First-principles data

ωB97M-V/SMD//B3LYP-D4 predicts that the first intermediate in the aqueous cleavage of the Si-N bond of Si(NH2)2(OH)-NHSiH3 (a cluster model of silicon nitride) by water (helped by ethylenediamine) (3 further explicit waters, etchant at 1 mol/L, associative path; at this point: adduct) has a Wiberg bond order (WBO) of the silicon–nitrogen bond to the leaving group of 0.71, a charge of the central Si in Knizia's intrinsic atomic orbital scheme of 1.73 e and a leaving-nitrogen IAO charge of -1.18 e.